Calculated properties

Task: estimate the vdW-DF3-opt1 result for MgZn2S3 (I-4m2).
Answer: calculated smallest direct gap 2.347 eV

Q: What does DSH+SOC give for PbO2 (I4/m) (-4.5% uniaxial strain along [110], other dimensions held)?
A: The calculated smallest direct gap is 2.719 eV.

Task: estimate the mTASK result for ZnN6 (C2) (+1% uniaxial strain along [100]).
Answer: calculated smallest direct gap 4.805 eV

Q: What does PBEsol give for Ga2AlAs3 (P3m1)?
A: The calculated smallest direct gap is 0.723 eV.

Q: What does HSE06 give for B2NP (P-4m2, No. 115) (under biaxial strain of +2% in the (001) plane)?
A: The calculated smallest direct gap is 1.473 eV.

Task: estimate the QSGW result for Ge2Si (P3m1, No. 156) (under biaxial strain of -1.5% in the (0001) plane).
Answer: calculated smallest direct gap 1.881 eV

Task: estimate the HSE06 result for RbScTe2 (P63/mmc, No. 194) (under biaxial strain of +1.6% in the (0001) plane).
Answer: calculated smallest direct gap 2.381 eV

Task: estimate the PBEsol+D3(BJ) result for Al2B4N5As (R3, No. 146).
Answer: calculated smallest direct gap 3.372 eV

Q: What does r2SCANh give for Cs2ClBr (P4/mmm)?
A: The calculated smallest direct gap is 5.713 eV.

Task: estimate the DD-r2SCANH result for LaBiO2Se (P21/m) (-1.5% uniaxial strain along [001]).
Answer: calculated smallest direct gap 3.807 eV

Q: What does mBJ give for ScAgMo2O8 (I-4m2) (at 7.5 GPa)?
A: The calculated smallest direct gap is 1.090 eV.

Task: estimate the MS-PBEl result for K2Li2TiSe4 (C222, No. 21) (shear strain of +1.5% between the [100] and [001] directions) (remark: doubtful: the cell isn't fully relaxed).
Answer: calculated smallest direct gap 2.191 eV